DFT results

Al5 Cu1 Ir1 Ti1 in P3m1, No. 156, under biaxial strain of +3% in the (0001) plane, other dimensions fixed / r²SCAN / electronic DOS in a window of about ±0.2 eV centered on the Fermi energy: 0.467 states/eV per atom / elastic strain energy: 25.29 meV atom⁻¹ / average in-plane stress (tensile positive): 8.115 GPa
Ni1 Si5 Ta1 Ti1 in P4/mmm, No. 123 / HSE / electronic DOS in a window of about ±0.2 eV centered on the Fermi energy: 0.391 states/eV per atom